{"formula": "Cu3La3Sb4", "sg": "I-43d", "case": "Cu 2p3/2 photoelectron line", "xc": "HSE06", "binding energy from the valence band top [eV]": 930.83}